Simulation summary

An In atom (bonded to 5 O and 1 H; to 6 O without the defect; 2.15 Å from the defect) at an O vacancy holding one H (charge -1; as H on metal; the missing O was bonded to 2 In and 1 Ga; nearest metals Ga at 1.9 Å, In at 2.2 Å, In at 2.5 Å, In at 3.5 Å and In at 3.7 Å) in amorphous In-Ga-Zn oxide (In:Ga:Zn = 3:1:1) was studied in r2SCAN (remark: such values missed their lab check, which had only other elements; a learned potential made the glass; it may ionize in a larger cell; metals trap two of the electrons, and in HSE06 such forms are almost never as stable as charge +1), where its ¹¹⁵In quadrupolar coupling constant C_Q equals 253 MHz and its η (EFG) equals 0.60. Within r²SCAN-D4//ωB97X-D3(BJ), the gas-phase dissociative ionization e⁻ + IrCp(C2H4)2 → Ir(C2H4)2⁺ + Cp + 2 e⁻ (remark: not checked against measurements; a ground state's spin is unsure) is found to have a thermodynamic energy threshold E_thr at 0 K of 11.04 eV. Within HSE06 on r²SCAN+rVV10 geometries, a freestanding ZrO2 membrane with (-111) faces and 2 cation layers, derived from the monoclinic P21/c polymorph (no adsorbates) (remark: not checked against measurements; the k-mesh can miss a band edge) is found to have a depth of the bulk conduction band minimum below the mean vacuum level of the two faces of 2.45 eV. Within harmonic transition-state theory on optB88-vdW//rev-vdW-DF2, Al(CH3)I(a) → Al(CH3)(a) + I(a) on Al3Sc(111)-Al/Sc (remark: the same calculation in rev-vdW-DF2 missed its lab check on barriers) is found to have a log10 of the rate constant of the forward reaction in s⁻¹ at 200 °C of 11.9, a log10 of the rate constant of the forward reaction in s⁻¹ at 300 °C of 12.0, a log10 of the rate constant of the forward reaction in s⁻¹ at 400 °C of 12.1 and a common logarithm of the rate constant of the back reaction in s⁻¹ per site, at 300 °C and unit coverages of 10.7. Within r2SCAN, Si on the Ti site at the (131) twin boundary in C54 TiSi2 (substituting for Ti 2.6 Å from the boundary plane, one antisite atom per 0.73 nm², with a the shortest axis and c the longest) (remark: not checked against measurements) is found to have a segregation energy relative to a substitutional site in bulk TiSi2 (negative = favorable segregation) of -0.22 eV. Pt–CO bond cleavage in adsorbed Pt(CO) to give adsorbed fragments on Si-terminated PtSi(011) (lattice constants b < a < c) was studied in RPBE//rev-vdW-DF2 (remark: this method puts whole depositions too far uphill), where its reaction energy E_rxn, non-interacting separate adsorbates equals 1.72 eV. the aqueous cleavage of the Sn-O bond of Sn(CH3)(OH)2-OSn(OH)2CH3 (a cluster model of a tin-oxo resist) by HO2⁻ (keeping its O-O bond) (plus 3 explicit H2O, etchant conc. 1 M, route beginning with attachment of the incoming group to the metal) was studied in ωB97M-V/SMD//B3LYP-D4 (remark: this method missed its lab check; includes the metal's uptake of water; the metal may hold too few waters; forms with a further bridge, which can be much lower, were left out), where its G(reactant complex) − G(separated reactants) at 25 °C equals -35.0 kJ/mol, its Gibbs free energy change at 25 °C from the separated reactants to transition state 1 (Sn-O bond-forming step) equals -24.8 kJ/mol, its Gibbs free energy of the first intermediate (bond intact, new non-water ligand on the metal) relative to the separated reactants at 25 °C equals -34.7 kJ/mol, its free energy of the second transition state (2 hydrogen transfers) with respect to the isolated reactants at 25 °C equals -16.1 kJ/mol, its relative Gibbs energy ΔG of INT2 (bond uncleaved, incoming non-water group bound to the metal, 25 °C, separated reactants as zero) equals -48.9 kJ/mol and its free energy of the product complex with respect to the isolated reactants at 25 °C equals -22.3 kJ/mol. the Co(PF3)4 adsorbate on the Co/Si-terminated CoSi(100) facet was studied in RPBE//rev-vdW-DF2 (remark: the same calculation in rev-vdW-DF2 missed its lab check; some starts fell apart, so it may be short-lived), where its E_f (vs. Co(s), HF(g), PH3(g), H2(g)) equals -4.77 eV. Within optB88-vdW//r²SCAN+rVV10, the reaction HfCl4 → HfCl3* + Cl* at a full inhibitor layer of N,N-dimethylaniline (bound by PhNMe2 → C8H10N* + ½ H2; 2.0 per nm²), less one molecule per cell, on bare W(110) surface (1.48 nm² supercell) (remark: not checked against measurements; from a constrained structure, not a true saddle) is found to have a transition-state energy relative to the separated reactants of -2.93 eV, a barrier height measured from the adsorbed state of 0.30 eV and a TS energy on the inhibited surface relative to that on the uninhibited surface, each at its best site of -0.48 eV. Within r²SCAN+rVV10, a free-standing β-Ga2O3 (-201) slab (C2/m phase) with 10 cation layers (indices based on a 12.2 × 3.0 × 5.8 Å unit cell, bare surfaces) (remark: not checked against measurements) is found to have an in-plane surface stress τ in the direction of the 3.04 Å cell vector (positive in tension) of -2.62 N/m, a surface stress σs perpendicular to the 3.04 Å cell vector (negative if compressive) of -2.25 N/m and a magnitude of the surface shear stress along the 3.04 Å cell edge of 0.00 N/m. An ordered monolayer of the phosphonic acid C12H11O3P (R-PO(OH)2 → RPO3H* + H*, R = biphenyl-4-yl, H* on a surface anion) on bare monoclinic HfO2(001) (2.53 molecules per nm², 2 per cell) was studied in rev-vdW-DF2 (remark: this kind of calculation missed its lab check; protons moved, so the layer isn't quite the equation's product; includes a rearrangement of the surface), where its adlayer thickness from the outermost atom of the uncoated surface to that of the adsorbates, disregarding hydrogen equals 6.7 Å. Within r²SCAN-D4//ωB97X-D3(BJ), the gas-phase dissociative ionization e⁻ + C3H6 → allyl⁺ + H + 2 e⁻ (parent molecule: propene, allyl: allyl radical) is found to have a thermodynamic energy threshold E_thr at 0 K of 11.73 eV. Within RPBE on rescaled r²SCAN geometries, a free-standing [100] nanowire (d = 0.47 nm) of ruthenium monosilicide (space group Pm-3m) (longitudinal transport at 300 K, one 4-atom Ru2Si2 unit per period) (remark: not checked against measurements) is found to have a ballistic conductance at E − EF = -0.2 eV of 2.63 G₀, a ballistic conductance at E − EF = -0.1 eV of 3.01 G₀, a ballistic conductance at E − EF = +0.1 eV of 3.04 G₀ and a ballistic conductance at E − EF = +0.2 eV of 3.88 G₀. zirconium trialuminide (space group Pm-3m) (off-stoichiometric, +0.2 at.% Al) was studied in PBEsol + transition-state theory with r²SCAN vibrations (remark: the same calculation in r2SCAN missed its lab check on diffusion in compounds; a lower path may exist), where its Arrhenius activation energy of the Zr net-transport diffusion coefficient (not the tracer one) at 300 °C equals 3.33 eV, its lg D of Zr at 100 °C, mass-transport diffusivity rather than tracer diffusivity, D in cm² s⁻¹ equals -45.6, its lg D of Zr at 300 °C, mass-transport diffusivity rather than tracer diffusivity, D in cm² s⁻¹ equals -30.0 and its lg D of Zr at 400 °C, mass-transport diffusivity rather than tracer diffusivity, D in cm² s⁻¹ equals -25.6. Within PBEsol, Mg interstitial migration in carbon (space group Fd-3m) (path: the lowest for long-range travel, charge +2) (remark: the same calculation in r2SCAN missed its lab check) is found to have an activation volume for migration (positive when the barrier increases with pressure) of 1.3 Å³, a biaxial strain sensitivity of the activation energy for migration, (001) plane, tension positive of -64 meV/%, a lower limit over orientations of the slope of hopping barrier versus tensile strain, uniaxial loading along [110] of -169 meV/% and a maximum strain derivative of the migration barrier over orientations, uniaxial stress along [110] (tensile strain positive) of 105 meV/%. Within r²SCAN ΔSCF on r²SCAN+rVV10 geometries, a Ta atom (in Cl5Ta; bonded to 5 Cl, and to O of the surface) of reacted TaCl5 (inserted into a surface Si-O bond) on dried non-crystalline SiO2 with strained, surface-exposed Si and free OH at an areal density of 1.4 nm⁻² (coverage 0.69 × 10¹⁴ cm⁻²) (remark: its lab check passed, but had no case like this; one small patch, and a learned potential made the glass; the surface is metastable, as it has a lower form; its calibration, in a metal, may not carry over; other products may be lower; less sure for a transition metal in a compound) is found to have a BE(Ta 4f7/2) relative to E_vac of the surface prior to adsorption (single-line experimental calibration) of 32.77 eV.